DFT results

ordered Sb₂Se₁.₅Te₁.₅ (space group C2/m) by DFT-PBE => volume 32.0 Å³/atom
GaAlB₂N₄ (space group P3m1) by DFT (LDA) => theoretical band gap 3.57 eV
ReRu (112̄0) surface (space group R3̄m), 5.4 Å film by DFT-PBEsol => mean distance to the nearest neighbour 2.558 Å, distance between the film's outermost nuclei 3.702 Å, shortest distance between two atoms 2.545 Å
C₄Si (101̄1) surface (space group R3̄m), 4.8 Å film by DFT-PBEsol => surface energy 1.73 J/m2
ordered Ta₀.₅Nb₀.₅C (112̄0) surface (space group P6̄m2), 9.2 Å film by DFT (LDA) => mean distance to the nearest neighbour 2.069 Å, distance between the film's outermost nuclei 7.843 Å, shortest distance between two atoms 2.005 Å
PtNi2Al3 (space group Cmmm), (100) surface, 8.3 Å film by DFT-PBEsol => density of states within about 0.2 eV of the Fermi level 0.440 states/eV per atom
W₆Mo (space group C2/m) by PET-MAD-S 1.6 (machine-learned potential) => bulk modulus 228 GPa
Ti₂N₂ClBr (space group R3m), 2D form, 2 layers by PBE+D3(BJ) => theoretical band gap 0.35 eV
rock-salt lead(II) selenide (001) surface, 15.3 Å film by DFT-PBE => theoretical band gap 0.76 eV [expt.: bulk PbSe (NaCl type, Fm-3m): band gap = 0.26 eV (at L)]
CoNiSi₄, (100)-oriented slab, about 8 Å thick ({110} on the underlying cubic axes), with Ru for the outermost Co by DFT (LDA) => density of states within about 0.2 eV of the Fermi level 0.452 states/eV per atom
PtSSe (space group P3m1), sheet, 1 layer by rev-vdW-DF2 => mean distance to the nearest neighbour 2.449 Å, height between the outermost atoms 2.583 Å, lattice constant a 3.627 Å
La₂ScInO₆ (010) surface (space group P2₁/c), 5.7 Å film by DFT-PBE => ionization potential 4.92 eV
MoWO6 (space group P4mm), V substituting for Mo, 1 in 4 by DFT-PBE => lattice constant a 5.302 Å, lattice constant c 4.096 Å, mean distance from the doped site to its 5 nearest neighbours 1.828 Å, change in volume per atom -0.407 %
Mg₃I₅Cl (space group P31m) by DFT-r2SCAN => electron effective mass 0.56 m_e
TiMo, (010)-oriented slab, about 12 Å thick ({110} on the underlying cubic axes) by optB88-vdW => theoretical band gap 0.00 eV
SiGe3 (space group P-6m2), neutral Ge vacancy (site 2 of 3), 32-atom cell, Si-rich by DFT-PBEsol (remark: doubtful) => formation energy 2.23 eV
TlGaSeTe (space group P3̄m1), 2D form, 1 layer by PBE+D3(BJ) => cleavage energy 0.35 J/m2
ordered GeSe₀.₅S₀.₅, 2D form by DFT-PBEsol (remark: doubtful: it includes the strain energy of another functional's geometry) => formation energy -0.18 eV/atom
body-centered cubic tantalum metal (001) surface, 6.6 Å film by DFT-PBEsol => density of states within about 0.2 eV of the Fermi level 1.261 states/eV per atom
MnHgSeTe (112̄0) surface (space group P3m1), 8.8 Å film by rev-vdW-DF2 (remark: not the ground state; doubtful: it includes the strain energy of another functional's geometry) => surface energy 0.33 J/m2
Ta3In (space group Fm-3m) by revPBE => density of states within about 0.4 eV of the Fermi level 0.784 states/eV per atom
cesium tetrabromoaluminate (space group Pnma), neutral Br interstitial, 24-atom cell by r2SCAN+D3(BJ) => theoretical widest gap near the Fermi level 3.175 eV, theoretical gap between filled and empty levels 1.068 eV
GeSi₂N₄ (space group P2₁/m), C on the N site (site 2 of 4), 6.25% C by DFT-PBE => net spin moment of the cell 1 μB, largest spin moment on one atom 0.226 μB
Sr2HfRuO6 (space group I4/m), neutral Sr vacancy, 30-atom cell by MS2 => spin polarisation near the Fermi level -75.30 %